Relaxed structures from a DFT study of Y on Ge's site in GeO2 (P3121)

They can include metastable forms, forms that only their symmetry keeps from distorting, and reference structures, such as a clean host or a free molecule. Many lattices were held, and may come from another functional. Learned potentials proposed many of the starting structures, and made any amorphous part.

A supercell with the defect (41 Ge, 84 O and 1 Y atoms, charge +2, net moment 3 μB), relaxed in HSE06:
126
Lattice="-2.4936 4.3191 -11.3491 12.4682 -4.3191 0 -9.9746 -8.6383 0" pbc="T T T"
Ge -6.026 -2.057 -11.261
Ge -1.076 -1.989 -11.344
Ge 1.39 2.334 -11.326
O -4.267 -4.746 -10.885
O 0.742 -4.748 -10.851
O 8.183 -0.251 -10.931
O -9.153 -4.749 -10.793
O 3.281 -0.44 -10.832
O -1.777 -0.459 -10.734
O -6.351 -0.508 -10.462
O 3.807 -3.062 -10.053
O 1.216 -7.361 -10.018
O -3.751 -7.22 -9.983
O 1.212 1.235 -9.982
O -3.867 1.509 -10.022
O -1.196 -3.007 -9.937
O -6.098 -3.066 -9.829
Ge -5.239 -4.543 -9.462
Ge -0.207 -4.354 -9.451
Ge -10.226 -4.335 -9.493
Ge 2.247 -0.064 -9.48
Ge 7.246 0.103 -9.511
Ge 4.784 -4.319 -9.425
O -6.314 -5.809 -8.984
O -3.579 -2.009 -9.043
O 1.232 -1.393 -8.998
O -1.266 2.975 -8.979
O -1.275 -5.621 -8.933
O 3.777 -5.6 -8.885
O 6.129 -1.128 -8.942
Y -4.315 0.115 -8.698
O -1.733 -8.231 -8.111
O 0.798 -3.975 -8.076
O -9.302 -3.904 -8.077
O 5.889 -3.735 -8.139
O -4.303 -4.35 -7.967
O 3.179 0.297 -8.049
O -2.059 0.51 -8.012
Ge -1.138 -6.688 -7.561
Ge 1.376 -2.412 -7.594
Ge -6.166 -6.803 -7.546
Ge 3.798 -6.71 -7.527
Ge 6.203 -2.09 -7.519
Ge -1.167 2.03 -7.543
Ge -3.587 -2.886 -7.432
O 7.873 -2.524 -7.062
O -4.545 -7.065 -6.974
O 0.493 -6.9 -7.014
O -7.033 -2.662 -7.015
O 3.019 -2.599 -7.04
O 0.422 1.653 -6.994
O -1.964 -2.892 -6.904
O -4.576 -1.7 -6.566
O 0.488 -1.723 -6.256
O 0.436 -10.253 -6.214
O -7.023 -6.065 -6.221
O -2.034 -6.06 -6.209
O 2.97 -5.987 -6.186
O 5.409 -1.605 -6.095
Ge -8.65 -6.272 -5.663
Ge -3.665 -6.305 -5.676
Ge 6.339 -6.281 -5.709
Ge 8.793 -1.877 -5.665
Ge 1.333 -6.221 -5.645
Ge -1.099 -2.015 -5.641
Ge 3.754 -1.925 -5.609
O -1.853 -0.469 -5.326
O -1.871 -9.018 -5.175
O 3.21 -9.029 -5.206
O -4.226 -4.712 -5.201
O 5.766 -4.721 -5.211
O 0.73 -4.682 -5.106
O 3.152 -0.385 -5.122
O 8.673 -3.038 -4.389
O -8.788 -7.288 -4.256
O 1.22 -7.294 -4.278
O -6.126 -2.968 -4.305
O 3.703 -3.045 -4.289
O -3.782 -7.267 -4.225
O -1.218 -2.953 -4.192
Ge 9.738 -4.315 -3.871
Ge 2.25 -8.609 -3.807
Ge -5.157 -4.311 -3.771
Ge 4.765 -4.336 -3.814
Ge -2.792 -8.608 -3.739
Ge -0.221 -4.296 -3.694
Ge 2.207 0.049 -3.721
O 8.72 -5.623 -3.353
O 1.222 -9.924 -3.325
O 3.773 -5.668 -3.313
O -6.185 -5.602 -3.241
O -1.254 -5.608 -3.224
O 1.221 -1.295 -3.242
O 6.175 -1.285 -3.235
O 10.771 -3.896 -2.542
O -6.729 -8.187 -2.382
O -1.731 -8.236 -2.41
O 3.263 -8.243 -2.436
O -4.156 -3.898 -2.409
O 5.759 -3.928 -2.446
O 0.749 -3.89 -2.305
Ge 1.388 -10.999 -1.965
Ge -6.101 -6.658 -1.856
Ge -1.096 -6.707 -1.885
Ge 3.89 -6.708 -1.918
Ge 6.352 -2.392 -1.896
Ge -3.561 -2.327 -1.948
Ge 1.37 -2.328 -1.843
O 3.021 -11.244 -1.421
O 0.545 -6.93 -1.363
O 5.536 -6.946 -1.406
O 3.019 -2.578 -1.365
O 8.012 -2.626 -1.434
O -1.913 -2.483 -1.445
O -4.483 -6.909 -1.249
O 0.529 -10.336 -0.599
O 8.043 -6.038 -0.558
O -1.93 -6.078 -0.487
O -6.962 -6.002 -0.494
O 3.047 -6.048 -0.539
O 5.532 -1.772 -0.49
O 0.538 -1.611 -0.492
Ge -1.104 -10.581 -0.084
Ge 6.399 -6.268 -0.059
Ge 3.85 -10.599 -0.032
Ge -1.128 -1.805 -0.038

A supercell with the defect (41 Ge, 84 O and 1 Y atoms, charge +2, net moment 1 μB), relaxed in HSE06:
126
Lattice="-2.4936 4.3191 -11.3491 12.4682 -4.3191 0 -9.9746 -8.6383 0" pbc="T T T"
Ge -6.045 -2.074 -11.267
Ge -1.097 -1.989 -11.33
Ge 1.383 2.329 -11.329
O 0.734 -4.753 -10.851
O -4.276 -4.75 -10.882
O 8.173 -0.241 -10.94
O -9.162 -4.753 -10.797
O 3.272 -0.443 -10.832
O -1.806 -0.49 -10.642
O -6.373 -0.521 -10.483
O -3.898 1.51 -10.057
O 1.205 -7.369 -10.022
O -3.761 -7.224 -9.982
O 3.803 -3.063 -10.048
O 1.206 1.233 -9.983
O -1.209 -3.019 -9.933
O -6.124 -3.082 -9.834
Ge -5.252 -4.549 -9.462
Ge -0.214 -4.362 -9.45
Ge -10.235 -4.341 -9.497
Ge 2.238 -0.068 -9.479
Ge 7.238 0.1 -9.514
Ge 4.777 -4.329 -9.431
O -6.324 -5.82 -8.987
O -3.609 -2.032 -9.042
O 1.226 -1.4 -9
O -1.272 2.963 -8.986
O -1.282 -5.629 -8.935
O 3.764 -5.602 -8.884
O 6.126 -1.137 -8.948
Y -4.3 0.112 -8.727
O 5.897 -3.751 -8.154
O -1.737 -8.239 -8.116
O 0.791 -3.981 -8.076
O -9.314 -3.909 -8.08
O -4.323 -4.361 -7.961
O 3.17 0.29 -8.047
O -2.044 0.483 -7.992
Ge -1.145 -6.696 -7.562
Ge 1.369 -2.418 -7.595
Ge -6.173 -6.811 -7.547
Ge 3.789 -6.716 -7.53
Ge 6.204 -2.107 -7.531
Ge -1.162 2.02 -7.55
Ge -3.6 -2.9 -7.425
O 7.878 -2.536 -7.077
O -4.551 -7.076 -6.977
O 0.486 -6.903 -7.015
O -7.04 -2.665 -7.022
O 3.012 -2.608 -7.042
O 0.43 1.657 -7.002
O -1.974 -2.902 -6.907
O -4.581 -1.714 -6.553
O 0.478 -1.729 -6.26
O 0.435 -10.273 -6.221
O -7.022 -6.069 -6.22
O -2.042 -6.065 -6.213
O 2.964 -5.998 -6.184
O 5.41 -1.625 -6.105
Ge -8.651 -6.273 -5.663
Ge -3.673 -6.313 -5.679
Ge 6.328 -6.29 -5.71
Ge 8.789 -1.887 -5.675
Ge 1.325 -6.227 -5.644
Ge -1.108 -2.023 -5.645
Ge 3.754 -1.934 -5.615
O -1.86 -0.477 -5.326
O -1.874 -9.027 -5.185
O 3.21 -9.032 -5.199
O -4.235 -4.722 -5.203
O 5.752 -4.732 -5.211
O 0.727 -4.688 -5.1
O 3.154 -0.392 -5.129
O 8.664 -3.042 -4.395
O -8.795 -7.299 -4.263
O 1.208 -7.303 -4.28
O -6.147 -2.982 -4.309
O 3.699 -3.047 -4.29
O -3.785 -7.278 -4.23
O -1.225 -2.961 -4.196
Ge 9.725 -4.322 -3.875
Ge 2.241 -8.614 -3.805
Ge -5.173 -4.322 -3.776
Ge 4.755 -4.343 -3.814
Ge -2.793 -8.618 -3.748
Ge -0.229 -4.302 -3.691
Ge 2.201 0.038 -3.732
O 8.697 -5.625 -3.363
O 1.214 -9.932 -3.33
O 3.757 -5.668 -3.308
O 1.215 -1.307 -3.255
O -6.198 -5.616 -3.246
O -1.266 -5.612 -3.223
O 6.174 -1.295 -3.243
O 10.754 -3.901 -2.542
O -6.744 -8.2 -2.386
O -1.731 -8.245 -2.418
O 3.241 -8.24 -2.427
O -4.173 -3.904 -2.414
O 5.751 -3.935 -2.446
O 0.733 -3.894 -2.295
Ge 1.374 -11.004 -1.968
Ge -3.581 -2.33 -1.959
Ge -6.114 -6.671 -1.861
Ge -1.109 -6.713 -1.885
Ge 3.867 -6.704 -1.909
Ge 6.345 -2.398 -1.9
Ge 1.361 -2.329 -1.849
O -1.927 -2.468 -1.471
O 3.008 -11.249 -1.425
O 5.512 -6.95 -1.397
O 0.533 -6.919 -1.359
O 3.007 -2.585 -1.364
O 8.003 -2.631 -1.433
O -4.496 -6.927 -1.259
O 0.517 -10.335 -0.603
O 8.028 -6.044 -0.566
O -1.948 -6.093 -0.487
O -6.973 -6.013 -0.498
O 3.02 -6.033 -0.536
O 5.522 -1.774 -0.498
O 0.525 -1.61 -0.501
Ge -1.115 -10.584 -0.083
Ge 6.386 -6.274 -0.057
Ge -1.147 -1.794 -0.061
Ge 3.838 -10.606 -0.036
